Ga substituting for Zn in B2 ScZn (Pm-3m) (1 in 16) was studied in DFT-PBEsol, where its DOS near EF (about ±0.4 eV) equals 0.840 states/eV per atom.